monoclinic platinum indium germanide (Pt₂InGe₂) (space group C2/m) | r2SCAN meta-GGA | second-order elastic constant C44: 35.8 GPa | second-order elastic constant C55: 39.4 GPa | second-order elastic constant C66: 39.9 GPa | second-order elastic constant C15: -4.7 GPa | second-order elastic constant C25: -9.3 GPa | second-order elastic constant C35: -17.5 GPa
orthorhombic LiGe₂N₃ (space group Cmc2₁) | r2SCAN meta-GGA | second-order elastic constant C44: 102 GPa | second-order elastic constant C55: 80.4 GPa | second-order elastic constant C66: 82.2 GPa